First-principles data

1. Pt_2 cluster on the clean AlN(10$\bar{1}$0) surface, minimum-energy configuration found, non-reacted with the surface: GGA-PBEsol (remark: the same calculation in r2SCAN+rVV10 missed its lab check; the program warned about an electronic state) binding energy per atom against free atoms (positive if bound) 4.74 eV
2. a 3-atom Pt cluster on bare monoclinic HfO2(-111), lowest form found, unreacted with the surface: GGA-PBEsol (remark: the same calculation in r2SCAN+rVV10 missed its lab check; the program warned about an electronic state) binding energy per atom against free atoms (positive if bound) 4.50 eV
3. supported Pt_3 cluster on bare β-phase Si$_3$N$_4$(0001), minimum-energy configuration found, non-reacted with the surface: rev-vdW-DF2 (remark: the same calculation in r2SCAN+rVV10 missed its lab check; a much lower form may have been missed; the program warned about an electronic state; the surface is metastable, as it has a lower form) binding energy per atom against free atoms (positive if bound) 5.73 eV
4. 4-atom Bi nucleus on H-terminated Si(111) (1 H per top Si), minimum-energy configuration found, non-reacted with the surface: rev-vdW-DF2 (remark: the same calculation in r2SCAN+rVV10 missed its lab check) binding energy per atom against free atoms (positive if bound) 2.35 eV, energy to split into adsorbed clusters of 2 and 2 atoms 2.96 eV
5. 6-atom Ni nucleus on a substrate-free MoS$_2$ monolayer with one S vacancy for every 16 top S sites, minimum-energy configuration found, non-reacted with the surface: HSE06+D3(BJ)//r²SCAN+rVV10 (remark: the same calculation in r2SCAN+rVV10 missed its lab check; the program warned about an electronic state) binding energy per atom against free atoms (positive if bound) 2.89 eV
6. adsorbed Pt cluster of size n = 6 on Ag(111), minimum-energy configuration found, non-reacted with the surface: GGA-PBEsol (remark: the same calculation in r2SCAN+rVV10 missed its lab check; the program warned about an electronic state) binding energy per atom against free atoms (positive if bound) 5.28 eV
7. a 2-atom Pt cluster on monolayer h-BN, lowest form found, unreacted with the surface: rev-vdW-DF2 (remark: the same calculation in r2SCAN+rVV10 missed its lab check; the program warned about an electronic state) binding energy per atom against free atoms (positive if bound) 2.51 eV
8. Pt_2 on unpassivated Ge(100) p(2×2) (buckled-dimer reconstruction), lowest-energy structure found, surface reactions included: rev-vdW-DF2 (remark: the same calculation in r2SCAN+rVV10 missed its lab check; may include a change of the surface itself; it reacts with the surface, and a lower structure may well be missing; the program warned about an electronic state) binding energy per atom against free atoms (positive if bound) 5.81 eV
9. adsorbed Pt cluster of size n = 3 on Mo(110), minimum-energy configuration found, non-reacted with the surface: GGA-PBEsol (remark: the same calculation in r2SCAN+rVV10 missed its lab check; the program warned about an electronic state) binding energy per atom against free atoms (positive if bound) 7.03 eV
10. adsorbed Pt3 cluster on the basal plane of monolayer 1T-HfS$_2$, lowest-energy structure found, surface reactions included: GGA-PBEsol (remark: the same calculation in r2SCAN+rVV10 missed its lab check; it reacts with the surface, and a lower structure may well be missing; the program warned about an electronic state) binding energy per atom against free atoms (positive if bound) 5.53 eV
11. supported Ni_6 cluster on bare α-Al$_2$O$_3$(0001), minimum-energy configuration found, non-reacted with the surface: rev-vdW-DF2 (remark: the same calculation in r2SCAN+rVV10 missed its lab check; the program warned about an electronic state; the flat form isn't level) binding energy per atom against free atoms (positive if bound) 3.39 eV
12. Ru_6 cluster on α-cristobalite SiO$_2$(101) (4.9 NH$_2$/nm²), minimum-energy configuration found, non-reacted with the surface: HSE06+D3(BJ)//r²SCAN+rVV10 (remark: the same calculation in r2SCAN+rVV10 missed its lab check; may include a change of the surface itself; the surface is metastable, as it has a lower form) binding energy per atom against free atoms (positive if bound) 3.07 eV, energy to split into adsorbed clusters of 4 and 2 atoms 3.52 eV
13. cluster of 3 Pt atoms on the clean (100) surface of distorted cubic TaN, minimum-energy configuration found, non-reacted with the surface: GGA-PBEsol (remark: the same calculation in r2SCAN+rVV10 missed its lab check; the program warned about an electronic state; a soft, vacancy-free slab, unlike the real crystal) binding energy per atom against free atoms (positive if bound) 5.70 eV
14. 3-atom Sb cluster on bare NiSi(010), in the setting Pnma, whose b is the shortest axis, lowest-energy structure found, surface reactions included: r²SCAN+rVV10 (remark: this method missed its lab check; it reacts with the surface, and a lower structure may well be missing; the thin slab distorts; the surface is metastable, as it has a lower form) binding energy per atom against free atoms (positive if bound) 3.71 eV
15. Pd_4 on clean Ti-terminated TiN(111), minimum-energy configuration found, non-reacted with the surface: r²SCAN+rVV10 (remark: this method missed its lab check; a larger cell may hold a lower, longer shape; the slab's magnetism may be an artefact) binding energy per atom against free atoms (positive if bound) 5.16 eV, energy to split into adsorbed clusters of 2 and 2 atoms 0.38 eV
16. adsorbed Pt cluster of size n = 3 on Ta(110), minimum-energy configuration found, non-reacted with the surface: GGA-PBEsol (remark: the same calculation in r2SCAN+rVV10 missed its lab check; the program warned about an electronic state) binding energy per atom against free atoms (positive if bound) 7.65 eV
17. a 2-atom Sn cluster on W(110), lowest form found, unreacted with the surface: GGA-PBEsol (remark: the same calculation in r2SCAN+rVV10 missed its lab check; the program warned about an electronic state) binding energy per atom against free atoms (positive if bound) 4.86 eV
18. Pt_5 cluster on monolayer WSe$_2$, minimum-energy configuration found, non-reacted with the surface: rev-vdW-DF2 (remark: the same calculation in r2SCAN+rVV10 missed its lab check; the program warned about an electronic state; a cluster changed between flat and heaped in this method; the flat form may be barely stable, or a saddle) binding energy per atom against free atoms (positive if bound) 3.79 eV
19. Ni_3 cluster on the clean GaAs(110) surface, lowest-energy structure found, surface reactions included: rev-vdW-DF2 (remark: the same calculation in r2SCAN+rVV10 missed its lab check; an atom lies within the surface; it reacts with the surface, and a lower structure may well be missing; the program warned about an electronic state) binding energy per atom against free atoms (positive if bound) 4.22 eV
20. a 4-atom Pt cluster on bare GaN(10-10), lowest form found, unreacted with the surface: GGA-PBEsol (remark: the same calculation in r2SCAN+rVV10 missed its lab check; the program warned about an electronic state) binding energy per atom against free atoms (positive if bound) 5.05 eV
21. a 5-atom Sn cluster on graphene, lowest form found, unreacted with the surface: GGA-PBEsol (remark: the same calculation in r2SCAN+rVV10 missed its lab check; the program warned about an electronic state) binding energy per atom against free atoms (positive if bound) 2.74 eV
22. a 4-atom W cluster on monolayer MoTe2, lowest form found, unreacted with the surface: HSE06+D3(BJ)//r²SCAN+rVV10 (remark: the same calculation in r2SCAN+rVV10 missed its lab check; rests on an intact structure that is metastable against reacting with the surface) binding energy per atom against free atoms (positive if bound) 4.42 eV, energy to split into adsorbed clusters of 2 and 2 atoms 5.66 eV
23. Pt_4 on clean W-terminated WC(0001), minimum-energy configuration found, non-reacted with the surface: GGA-PBEsol (remark: the same calculation in r2SCAN+rVV10 missed its lab check; a larger cell may hold a lower, longer shape; the program warned about an electronic state) binding energy per atom against free atoms (positive if bound) 7.08 eV
24. a 3-atom Ni cluster on monolayer 1T-SnS2, lowest form found, including any reaction with the surface: rev-vdW-DF2 (remark: the same calculation in r2SCAN+rVV10 missed its lab check; an atom lies within the surface; it reacts with the surface, and a lower structure may well be missing; the program warned about an electronic state) binding energy per atom against free atoms (positive if bound) 4.65 eV